Computed values

According to r2SCAN, Nb$_4$CoCu [P4/mcc] has a volume of 15.8 Å³ per atom.
At the PBEsol level, TaVO5 [Cmcm] (temperature: 300) shows a lattice thermal conductivity in its best direction at 300 K by the Boltzmann equation in PBEsol of 3.11 W/(m K), a mean lattice thermal conductivity with one isotope of each element at 300 K by the Boltzmann equation in PBEsol of 2.37 W/(m K), a share of the heat-carrying phonons' scattering that is by four-phonon collisions at 300 K by the Boltzmann equation in PBEsol of 24 %, a free path beyond which half of the heat is carried at 300 K by the Boltzmann equation in PBEsol of 3.7 nm, a lattice thermal conductivity along a at 300 K by the Boltzmann equation in PBEsol of 2.68 W/(m K) and a lattice thermal conductivity along b at 300 K by the Boltzmann equation in PBEsol of 1.33 W/(m K).
According to r2SCAN, Li$_2$PtSn [F$\bar{4}$3m] has a mean ε2 of the transitions between bands from 800 to 2500 nm of 16.4, a mean absorption of a small sphere in water from 700 to 1350 nm of 1.8 μm² per μm³ and a mean absorption of a small sphere in water from 400 to 700 nm of 47.7 μm² per μm³.
At the r2SCAN+rVV10 level, YBiTe [P4/nmm] shows a density of 7.97 g/cm³, an energy above competing phases of -13 meV/atom, a cohesive energy of 4.33 eV/atom and a states at Fermi level of 0.12 per eV per atom.
At the r2SCAN level, In$_3$SnPSe$_3$ [P3m1] shows a calculated Kane energy of the transition across the least direct gap of 2.84 eV.
At the GW (G0W0@r2SCAN) level, RbBaSb [P6$_3$/mmc] (start: r²SCAN) shows a calculated band gap of 1.25 eV.
At the r2SCAN level, ZnHfF$_6$ [P2$_1$/c] shows a net moment of 0.00 μB per atom.
At the r2SCAN+rVV10 level, Cs$_2$Te$_3$ [Cmc2$_1$] shows a change of the mean refractive index with pressure of 282.19 10⁻³ per GPa, a largest stress-optic coefficient of 312.2 per TPa, a largest acousto-optic figure of merit for longitudinal sound of 3193.53 10⁻¹⁵ s³/kg and a largest Brillouin figure n⁷p²/ρv of 34492.5 10⁻⁹ m² s/kg.
At the HSE06 level, Rb$_2$Pt$_3$S$_4$ [Fmmm] shows a calculated band gap of 2.37 eV.
At the r2SCAN level, CaMg$_2$Ag [Cmcm] shows an energy of formation of -0.21 eV per atom.
At the r2SCAN level, ordered Ba$_{0.5}$Ca$_{0.5}$ZrO$_3$ [Imm2] shows an electronic permittivity by r2SCAN of 4.39.
According to r2SCAN, LiMgCdIn [F$\bar{4}$3m] has a volume of 20.3 Å³ per atom.
According to r2SCAN+rVV10, Y$_6$B$_7$F$_6$ [Amm2] has a density of 4.76 g/cm³, an energy above competing phases of 39 meV/atom, a cohesive energy of 6.21 eV/atom and a states at Fermi level of 0.22 per eV per atom.
At the PBEsol level, HfSiTe [P4/nmm] shows a phonon-limited resistivity at 300 K along the best direction of 11.66 μΩ cm, a ratio of the highest to the lowest resistivity by direction of 6.93, a phonon-limited resistivity at 77 K by Ziman's formula of 2.03 μΩ cm, a rise of the phonon-limited resistivity with temperature at 300 K of 0.39 % per K, a Drude lifetime of the electrons at 300 K of 26.6 fs and a plasma energy in PBEsol of 3.36 eV.
According to r2SCAN, BaPd$_2$P$_2$ [I4/mmm] has a share of sunlight that a flat surface absorbs of 47 %, a plasmonic quality −ε1/ε2 at 633 nm of 0.03, a reflectance at 633 nm of 40 %, a transmittance of daylight through a film 10 nm thick of 56 %, a contrast of the reflectance between polarisations at 633 nm of 15 points and a ratio of the second-greatest to the greatest of the three principal plasma energies of 1.
At the r2SCAN+rVV10 with independent particles and HSE06's gap, where absorption reaches 1 per μm level, Cu$_2$ZrCl$_6$ [Cm] (remark: by direct transitions alone, 0.15 eV above the indirect gap) shows a photon energy at which absorption reaches 1 per μm of 3.48 eV.
According to r2SCAN, Tl$_4$BeO$_2$F$_2$ [C2] has a density of 8.32 g/cm³, an energy above competing phases of 101 meV/atom and a cohesive energy of 3.79 eV/atom.
At the r2SCAN level, LiMgBN2 [I-4m2] shows a density of 1.85 g/cm³, an energy above competing phases of -17 meV/atom and a cohesive energy of 4.89 eV/atom. When LiMgBN2 (tetragonal) is measured, the density is 1.81 g/cm³ (X-ray density).
At the HSE06 level, ScPO$_4$ [Cmcm] shows a calculated least direct gap of 6.17 eV.
According to r2SCAN, Ac$_2$CdH$_2$ [I4/mmm] (wavelength: 633, thickness: 10) has a least plasma energy over polarisations of 2.41 eV, a reflectance at 633 nm of 52 %, a plasmonic quality −ε1/ε2 at 633 nm of 0.00, a lightness L* of 78, a redness a* of -1 and a yellowness b* of 3.
According to r2SCAN+D4, SbO2F [Cc] has a net moment of 0.00 μB per atom.
According to a learned potential, which relaxed it where DFT didn't, Lu4GeC2Sb [P-6m2] has a volume, as a learned potential alone relaxes it of 19.43 Å³ per atom, a formation energy, as a learned potential alone relaxes it of -0.786 eV per atom and an energy above rivals, as a learned potential alone relaxes it of 35 meV per atom.
At the r2SCAN level, ordered Sn$_{0.5}$Ge$_{0.5}$OsS [Pm] shows an energy of formation of -0.24 eV per atom.
According to at 0 K, r2SCAN, wurtzite AlN has a largest clamped Pockels coefficient r of 2.39 pm/V, a largest clamped n³r over the permittivity along the field of 2.37 pm/V and a clamped n³r in the best direction of 21.5 pm/V.
According to linear response in PBEsol, MoCu$_2$Ga$_4$ [I4/mmm] has an electron-phonon coupling λ of 0.38.
At the at 0 K, r2SCAN level, Li$_2$GeMoO$_6$ [R3] shows a largest clamped Pockels coefficient r of 15.18 pm/V, a clamped n³r in the best direction of 201.8 pm/V and a largest clamped n³r over the permittivity along the field of 4.34 pm/V.
According to r2SCAN+rVV10, AgTaNbS$_4$ [P3m1] has a least plasma energy over polarisations of 0.39 eV, a share of sunlight that a flat surface absorbs of 67 %, a plasmonic quality −ε1/ε2 at 633 nm of 0.00 and a reflectance at 633 nm of 30 %.
At the r2SCAN level, KIBr$_2$Cl$_2$ [I4cm] shows an electronic permittivity by r2SCAN of 3.99.
According to r2SCAN+rVV10, TiGaPo [P4/nmm] has a volume of 21.0 Å³ per atom.
According to r2SCAN, alpha-BaCu$_2$S$_2$ has an electronic permittivity by r2SCAN of 7.96.
According to r2SCAN, Ca$_2$MgWO$_6$ [P2$_1$/c] has a density of 5.52 g/cm³, an energy above competing phases of -22 meV/atom and a cohesive energy of 6.10 eV/atom.
At the r2SCAN level, ScNi$_4$SnH [F$\bar{4}$3m] (remark: the magnetic order is undecided) shows a net moment of 0.05 μB per atom.